Simulation summary

## In3GaAl3N7 (Cm), O substituting for N (site 7 of 7), 1 in 21
HSE06 results
calculated max. energy gap near E$_{F}$: 1.762 eV
calculated E$_{LUMO}$ − E$_{HOMO}$: 0.000 eV